Calculated properties

[r2SCAN] an O vacancy holding one H in amorphous In-Si-Zn oxide (In:Si:Zn = 3:1:2), charge -1, with H bonded to Si at 1.50 Å, In at 2.31 Å, and 2.47 Å from the nearest O (remark: a learned potential made the glass; this method's wavenumbers just missed their lab check): highest harmonic wavenumber of H = 2102 cm-1, Bader charge of H = -0.74 e
[BEEF-vdW on rev-vdW-DF2 geometries] bare α-Al2O3(1-102), ordered monolayer of the alcohol C18H38O (R-OH → RO* + H*, R = octadecyl, H* on a surface anion), 4.11 molecules per nm², 1 per cell (remark: this kind of calculation missed its lab check; such changes were mostly too negative): change in work function on coating (the step in the vacuum level, with no band bending) = -0.41 eV
[r2SCAN] amorphous indium gallium oxide with an atomic In:Ga ratio of 2:1, O atom (bonded to 3 In; 3.51 Å from the defect) at interstitial H (charge -1; as a hydroxyl; nearest metals In at 2.5 Å, Ga at 2.6 Å, In at 2.6 Å, In at 2.7 Å and In at 3.3 Å) (remark: not checked against measurements; a learned potential made the glass; metals trap two of the electrons, and in HSE06 such forms are almost never as stable as charge +1; without the cell's charged background, about 0.2 eV higher per unit of positive charge; with the core hole its sign may differ): initial-state O 1s binding-energy shift (relative to its element's mean in the defect-free film) = -0.34 eV, initial-state O 1s binding-energy shift (relative to the same atom without the defect) = -0.24 eV
[G0W0@ωB97X-D3(BJ)//ωB97X-D3(BJ)] gaseous ZnEtCl, name: chloro(ethyl)zinc (remark: not checked against measurements): binding energy of occupied level 8 (counted from the highest, with levels of like energy grouped) = 17.6 eV, binding energy of occupied level 9 (counted from the highest, with levels of like energy grouped) = 17.7 eV, binding energy of occupied level 10 (counted from the highest, with levels of like energy grouped) = 20.5 eV, binding energy of occupied level 11 (counted from the highest, with levels of like energy grouped) = 24.1 eV, binding energy of occupied level 12 (counted from the highest, with levels of like energy grouped) = 24.2 eV